Task: estimate the DFT-r2SCAN result for Cs$_2$Co$_3$(N$_3$)$_8$ (space group P2$_1$/c).
Answer: mean Bader basin volume (Cs) 37.0 Å³, mean Bader basin volume (Co) 9.4 Å³ and mean Bader basin volume (N) 14.0 Å³

Q: What does DFT-r2SCAN give for CoIrPt$_2$ (space group R3m)?
A: The mean Bader basin volume (Co) is 10.2 Å³, the mean Bader basin volume (Ir) is 15.3 Å³ and the mean Bader basin volume (Pt) is 15.5 Å³.

Q: What does r²SCAN+rVV10 give for hexagonal ZnIn$_2$S$_4$ (space group P$\bar{3}$m1)?
A: The mean Bader basin volume (Zn) is 12.6 Å³, the mean Bader basin volume (In) is 17.2 Å³ and the mean Bader basin volume (S) is 28.7 Å³.

Task: estimate the r²SCAN+rVV10 result for C$_6$H$_4$N$_2$O$_7$U (space group C2).
Answer: mean Bader basin volume (U) 14.8 Å³, mean Bader basin volume (C) 7.5 Å³, mean Bader basin volume (O) 16.7 Å³, mean Bader basin volume (N) 14.1 Å³ and mean Bader basin volume (H) 3.5 Å³

Q: What does DFT-r2SCAN give for CsScTe$_3$O$_8$ (space group P$\bar{1}$)?
A: The mean Bader basin volume (Cs) is 36.6 Å³, the mean Bader basin volume (Sc) is 8.5 Å³, the mean Bader basin volume (Te) is 19.2 Å³ and the mean Bader basin volume (O) is 16.4 Å³.

Q: What does DFT-r2SCAN give for CaSn$_2$O$_5$ (space group P$\bar{1}$)?
A: The mean Bader basin volume (Ca) is 11.7 Å³, the mean Bader basin volume (Sn) is 10.5 Å³ and the mean Bader basin volume (O) is 14.4 Å³.

Q: What does DFT-r2SCAN give for Sr$_2$Pd$_3$AlSi$_4$ (space group P$\bar{4}$m2)?
A: The mean Bader basin volume (Sr) is 17.3 Å³, the mean Bader basin volume (Pd) is 21.8 Å³, the mean Bader basin volume (Al) is 8.8 Å³ and the mean Bader basin volume (Si) is 19.4 Å³.

Q: What does r²SCAN+U give for Cu$_5$Mn$_2$(PO$_4$)$_4$(OH)$_2$ (space group P$\bar{1}$)?
A: The mean Bader basin volume (Cu) is 10.2 Å³, the mean Bader basin volume (Mn) is 10.7 Å³, the mean Bader basin volume (H) is 1.7 Å³, the mean Bader basin volume (P) is 2.7 Å³ and the mean Bader basin volume (O) is 13.4 Å³.

Task: estimate the DFT-r2SCAN result for Zr$_2$V$_4$Ga$_3$C$_3$ (space group C2/c).
Answer: mean Bader basin volume (Zr) 13.9 Å³, mean Bader basin volume (V) 9.6 Å³, mean Bader basin volume (Ga) 18.4 Å³ and mean Bader basin volume (C) 11.5 Å³

Task: estimate the r²SCAN+rVV10 result for AgTe$_5$ (space group Cm).
Answer: mean Bader basin volume (Ag) 26.3 Å³ and mean Bader basin volume (Te) 35.8 Å³

Q: What does DFT-r2SCAN give for Hf$_2$ZrTi$_3$N$_6$ (space group C2/m)?
A: The mean Bader basin volume (Hf) is 10.6 Å³, the mean Bader basin volume (Zr) is 10.9 Å³, the mean Bader basin volume (Ti) is 8.2 Å³ and the mean Bader basin volume (N) is 11.9 Å³.

Q: What does DFT-r2SCAN give for NaCuS$_2$ (space group Pnnm)?
A: The mean Bader basin volume (Na) is 9.3 Å³, the mean Bader basin volume (Cu) is 12.4 Å³ and the mean Bader basin volume (S) is 28.5 Å³.

Q: What does DFT-r2SCAN give for Y$_3$Mg$_2$Au$_3$Zn (space group Amm2)?
A: The mean Bader basin volume (Y) is 16.6 Å³, the mean Bader basin volume (Mg) is 7.6 Å³, the mean Bader basin volume (Au) is 37.5 Å³ and the mean Bader basin volume (Zn) is 19.5 Å³.

Q: What does DFT-r2SCAN give for Ca$_2$Cu$_3$AuSn$_4$ (space group P$\bar{4}$m2)?
A: The mean Bader basin volume (Ca) is 15.2 Å³, the mean Bader basin volume (Cu) is 18.5 Å³, the mean Bader basin volume (Au) is 26.3 Å³ and the mean Bader basin volume (Sn) is 26.4 Å³.

Task: estimate the DFT-r2SCAN result for MoCr$_4$Ir (space group F$\bar{4}$3m).
Answer: mean Bader basin volume (Mo) 14.6 Å³, mean Bader basin volume (Cr) 10.3 Å³ and mean Bader basin volume (Ir) 19.3 Å³

Task: estimate the DFT-r2SCAN result for Cu$_2$CdSiSe$_2$S$_2$ (space group Fmm2).
Answer: mean Bader basin volume (Cu) 14.5 Å³, mean Bader basin volume (Cd) 20.1 Å³, mean Bader basin volume (Si) 7.6 Å³, mean Bader basin volume (Se) 28.9 Å³ and mean Bader basin volume (S) 25.4 Å³

Q: What does DFT-r2SCAN give for VCo$_7$ (space group P$\bar{6}$m2)?
A: The mean Bader basin volume (V) is 9.2 Å³ and the mean Bader basin volume (Co) is 11.1 Å³.

Task: estimate the DFT-r2SCAN result for Ca$_3$Cu$_4$Al$_2$ (space group C2/m).
Answer: mean Bader basin volume (Ca) 15.3 Å³, mean Bader basin volume (Cu) 24.5 Å³ and mean Bader basin volume (Al) 19.1 Å³

Task: estimate the r²SCAN+U+rVV10 result for Mn4SiO4(TeO3)Cl2 (space group P21/m).
Answer: mean Bader basin volume (Mn) 10.7 Å³, mean Bader basin volume (Si) 2.8 Å³, mean Bader basin volume (O) 13.9 Å³, mean Bader basin volume (Te) 19.9 Å³ and mean Bader basin volume (Cl) 28.4 Å³

Task: estimate the DFT-r2SCAN result for TlHP2O6 (space group P-1).
Answer: mean Bader basin volume (Tl) 33.1 Å³, mean Bader basin volume (H) 1.2 Å³, mean Bader basin volume (P) 2.9 Å³ and mean Bader basin volume (O) 17.3 Å³

Task: estimate the DFT-r2SCAN result for ZrIr$_2$Si$_2$ (space group I4/mmm).
Answer: mean Bader basin volume (Zr) 14.1 Å³, mean Bader basin volume (Ir) 20.5 Å³ and mean Bader basin volume (Si) 11.1 Å³

Q: What does r²SCAN+rVV10 give for Rb$_2$LiLuCl$_6$ (space group Fm$\bar{3}$m)?
A: The mean Bader basin volume (Rb) is 28.2 Å³, the mean Bader basin volume (Li) is 3.6 Å³, the mean Bader basin volume (Lu) is 12.8 Å³ and the mean Bader basin volume (Cl) is 31.5 Å³.

Q: What does DFT-r2SCAN give for YNi4Zn2 (space group I4/mmm)?
A: The mean Bader basin volume (Y) is 13.8 Å³, the mean Bader basin volume (Ni) is 13.8 Å³ and the mean Bader basin volume (Zn) is 12.5 Å³.

Task: estimate the DFT-r2SCAN result for Rb$_2$HPO$_3$ (space group Pnma).
Answer: mean Bader basin volume (Rb) 26.6 Å³, mean Bader basin volume (H) 12.6 Å³, mean Bader basin volume (P) 3.8 Å³ and mean Bader basin volume (O) 18.9 Å³

Q: What does DFT-r2SCAN give for La$_8$AgAl$_2$ (space group Immm)?
A: The mean Bader basin volume (La) is 30.4 Å³, the mean Bader basin volume (Ag) is 34.6 Å³ and the mean Bader basin volume (Al) is 33.5 Å³.

Task: estimate the DFT-r2SCAN result for TlBi$_2$O$_4$Br (space group P4/mmm).
Answer: mean Bader basin volume (Tl) 15.2 Å³, mean Bader basin volume (Bi) 20.4 Å³, mean Bader basin volume (Br) 33.1 Å³ and mean Bader basin volume (O) 12.8 Å³

Q: What does DFT-r2SCAN give for Cu$_6$TiVSe$_8$ (space group P$\bar{4}$m2)?
A: The mean Bader basin volume (Cu) is 14.8 Å³, the mean Bader basin volume (Ti) is 9.9 Å³, the mean Bader basin volume (V) is 10.1 Å³ and the mean Bader basin volume (Se) is 30.7 Å³.

Q: What does DFT-r2SCAN give for Ca$_3$RhPd (space group Fmmm)?
A: The mean Bader basin volume (Ca) is 15.5 Å³, the mean Bader basin volume (Rh) is 36.1 Å³ and the mean Bader basin volume (Pd) is 38.0 Å³.

Task: estimate the DFT-r2SCAN result for Ta$_3$MoFe$_2$ (space group P4/mmm).
Answer: mean Bader basin volume (Ta) 15.0 Å³, mean Bader basin volume (Mo) 17.0 Å³ and mean Bader basin volume (Fe) 14.4 Å³

Q: What does DFT-r2SCAN give for Cr3Co2N (space group P4132)?
A: The mean Bader basin volume (Cr) is 9.9 Å³, the mean Bader basin volume (Co) is 13.1 Å³ and the mean Bader basin volume (N) is 9.1 Å³.

Task: estimate the DFT-r2SCAN result for Hf$_2$NiGeSi (space group C2/m).
Answer: mean Bader basin volume (Hf) 14.5 Å³, mean Bader basin volume (Ni) 14.1 Å³, mean Bader basin volume (Ge) 20.6 Å³ and mean Bader basin volume (Si) 15.7 Å³

Task: estimate the DFT-r2SCAN result for YSc$_2$Fe$_9$ (space group R$\bar{3}$m).
Answer: mean Bader basin volume (Y) 14.5 Å³, mean Bader basin volume (Sc) 11.3 Å³ and mean Bader basin volume (Fe) 15.5 Å³